Simulation summary

PBE predicts that TiSiC2 (R3m) (uniaxially strained by -0.8% along [0001]) has a directionally averaged hole effective mass (harmonic mean) of 1.400 m_0, a total energy per atom referenced to zero strain of 0.774 meV per atom and a tension-positive uniaxial stress of -2.560 GPa.